Computed values

Within r2SCAN, a Ga atom (bonded to 4 O; 3.65 Å from the defect) at an O vacancy holding one H (charge +1; as H on metal; the missing O was bonded to 2 Ga and 1 Zn; nearest metals Ga at 1.8 Å, Zn at 2.1 Å, Ga at 2.8 Å, Zn at 2.9 Å and Ga at 3.2 Å) in non-crystalline Ga-Zn oxide of metal composition Ga:Zn = 1:1 (remark: not checked against measurements; a learned potential made the glass; without the cell's charged background, about 0.2 eV higher per unit of positive charge; with the core hole its sign may differ) is found to have an initial-state Ga 1s core-level shift (CLS) from the mean Ga binding energy in the defect-free film of 0.65 eV and an initial-state Ga 1s core-level binding energy shift relative to the same atom in the defect-free structure of -0.04 eV.

A Ga atom (bonded to 4 O; 3.81 Å from the defect) at an O vacancy with one H 2.1 Å away (charge -1; as H on metal; the missing O was bonded to 3 In and 1 Zn; the metals nearest to the vacant site are Zn at 1.7 Å, In at 1.7 Å, In at 2.1 Å, In at 2.6 Å and Zn at 3.6 Å) in amorphous phase of In-Ga-Zn-O with 2:1:2 cation stoichiometry was studied in r2SCAN (remark: not checked against measurements; a learned potential made the glass; it may ionize in a larger cell; metals trap two of the electrons, and in HSE06 such forms are almost never as stable as charge +1; without the cell's charged background, about 0.2 eV higher per unit of positive charge; with the core hole its sign may differ), where its initial-state Ga 1s core-level shift (CLS) from the mean Ga binding energy in the defect-free film equals 0.25 eV and its initial-state Ga 1s core-level binding energy shift relative to the same atom in the defect-free structure equals 0.17 eV.